DFT results

a-InGaO (In:Ga = 1:1), Ga atom (bonded to 5 O at 1.88 to 2.03 Å), sample 1, generated by quenching, no defect introduced by LAK on r²SCAN geometries (remark: such values missed their lab check; a learned potential made the glass) => ⁷¹Ga quadrupole coupling constant (C_Q) -9.7 MHz
amorphous Ga2O3, Ga atom (bonded to 4 O; 3.07 Å from the defect) at interstitial H (charge -1; as H on metal; nearest metals Ga at 1.5 Å, Ga at 3.0 Å, Ga at 3.1 Å, Ga at 3.1 Å and Ga at 3.2 Å) by HSE06 on r²SCAN geometries (remark: such values missed their lab check; a learned potential made the glass; usually not the lowest form at this charge) => ⁷¹Ga quadrupole coupling constant (C_Q) 12.5 MHz
InGaZnO4 quenched into the amorphous state at 3 K ps⁻¹, Ga atom (bonded to 4 O at 1.84 to 1.91 Å), sample 8, generated by quenching, no defect introduced by r²SCAN with semicore states (remark: such values missed their lab check; a learned potential made the glass) => ⁷¹Ga quadrupole coupling constant (C_Q) -22.1 MHz
amorphous In-Ga-Zn oxide (In:Ga:Zn = 1:4:1), Ga atom (bonded to 6 O; to 4 O without the defect; 3.95 Å from the defect) at interstitial H (charge -1; as H on metal; nearest metals In at 1.9 Å, In at 2.0 Å, Zn at 2.8 Å, In at 2.9 Å and Ga at 3.2 Å) by r2SCAN (remark: such values missed their lab check; a learned potential made the glass; usually not the lowest form at this charge) => ⁷¹Ga quadrupole coupling constant (C_Q) 25.9 MHz, asymmetry parameter of the nuclear quadrupole interaction 0.35
a-InGaZnO (In:Ga:Zn = 1:1:2), Ga atom (bonded to 4 O at 1.78 to 1.95 Å), sample 6, generated by quenching, no defect introduced by LAK on r²SCAN geometries (remark: such values missed their lab check; a learned potential made the glass) => ⁷¹Ga quadrupole coupling constant (C_Q) 24.6 MHz
amorphous Ga-Zn oxide (Ga:Zn = 5:1), Ga atom (bonded to 5 O; 3.27 Å from the defect) at an O vacancy holding one H (charge -1; as H on metal; the missing O was bonded to 3 Ga; nearest metals Ga at 1.6 Å, Ga at 1.8 Å, Ga at 2.1 Å, Ga at 3.4 Å and Ga at 3.4 Å) by r2SCAN (remark: such values missed their lab check; a learned potential made the glass; metals trap two of the electrons, and in HSE06 such forms are almost never as stable as charge +1; the sign means little, as η is near 1) => ⁷¹Ga quadrupole coupling constant (C_Q) -12.1 MHz, asymmetry parameter of the nuclear quadrupole interaction 0.97
a-InGaZnO (In:Ga:Zn = 1:2:1), Ga atom (bonded to 4 O; 2.52 Å from the defect) at interstitial H (charge -1; as a hydroxyl; nearest metals Zn at 2.4 Å, Ga at 2.5 Å, Zn at 2.6 Å, Ga at 2.7 Å and Zn at 2.7 Å) by r2SCAN (remark: such values missed their lab check; a learned potential made the glass; it may ionize in a larger cell; metals trap two of the electrons, and in HSE06 such forms are almost never as stable as charge +1) => ⁷¹Ga quadrupole coupling constant (C_Q) 21.0 MHz, asymmetry parameter of the nuclear quadrupole interaction 0.75
a-InGaZnO (In:Ga:Zn = 1:3:6), Ga atom (bonded to 4 O; 3.02 Å from the defect) at an O vacancy (charge +2; the missing O was bonded to 1 In and 3 Zn; nearest metals Zn at 2.2 Å, In at 2.4 Å, Zn at 2.8 Å, Ga at 3.0 Å and Zn at 3.0 Å) by LAK on r²SCAN geometries (remark: such values missed their lab check; a learned potential made the glass; the sign means little, as η is near 1) => ⁷¹Ga quadrupole coupling constant (C_Q) -9.1 MHz
amorphous In-Ga-Zn oxide (In:Ga:Zn = 4:2:3), Ga atom (bonded to 5 O; 3.95 Å from the defect) at an O vacancy (charge +2; the missing O was bonded to 2 In, 1 Ga and 1 Zn; nearest metals Zn at 1.8 Å, Ga at 2.5 Å, In at 2.6 Å, In at 2.7 Å and Zn at 3.5 Å) by r2SCAN (remark: such values missed their lab check; a learned potential made the glass; the structure isn't a minimum in HSE06) => ⁷¹Ga quadrupole coupling constant (C_Q) 17.1 MHz, asymmetry parameter of the nuclear quadrupole interaction 0.83
a-InGaO (In:Ga = 1:5), Ga atom (bonded to 5 O; to 6 O without the defect; 3.44 Å from the defect) at interstitial H (charge -1; as H on metal; nearest metals Ga at 1.6 Å, Ga at 2.0 Å, Ga at 2.4 Å, In at 3.1 Å and Ga at 3.2 Å) by LAK on r²SCAN geometries (remark: such values missed their lab check; a learned potential made the glass; usually not the lowest form at this charge) => ⁷¹Ga quadrupole coupling constant (C_Q) 25.5 MHz
amorphous Ga-Zn oxide (Ga:Zn = 2:1), Ga atom (bonded to 4 O; 3.65 Å from the defect) at an O vacancy holding one H (charge +1; as H on metal; the missing O was bonded to 2 Ga and 2 Zn; nearest metals Ga at 1.8 Å, Zn at 2.1 Å, Ga at 2.4 Å, Zn at 2.6 Å and Ga at 3.4 Å) by LAK on r²SCAN geometries (remark: such values missed their lab check; a learned potential made the glass) => ⁷¹Ga quadrupole coupling constant (C_Q) 17.3 MHz
a-InGaZnO (In:Ga:Zn = 1:3:2), Ga atom (bonded to 4 O; 3.71 Å from the defect) at interstitial H (charge +1; as a hydroxyl; nearest metals Ga at 2.4 Å, Zn at 2.5 Å, Ga at 2.9 Å, In at 3.0 Å and In at 3.0 Å) by HSE06 on r²SCAN geometries (remark: such values missed their lab check; a learned potential made the glass) => ⁷¹Ga quadrupole coupling constant (C_Q) -14.9 MHz